Q: What does mBEEF give for Mg4SSe2Te in P-4m2?
A: The ΔH_f is -1.35 eV per atom.

Task: estimate the MACE-MPA-0 (machine-learned potential) result for Sc2InGaO6 in P-3m1 (-3% uniaxial strain along [0001]).
Answer: mean atomic volume 12.4 Å^3/atom

Q: What does DFT-LDA give for ZnBiI in Cmcm?
A: The frequency of the lowest Γ-point optical mode (negative values denote imaginary frequencies) is 12.38 1/cm.

Task: estimate the optB88-vdW result for Ca3AuN in Pm-3m, No. 221 (+1.2% [001] uniaxial strain) (remark: without LO-TO splitting).
Answer: top zone-centre optical mode 345 1/cm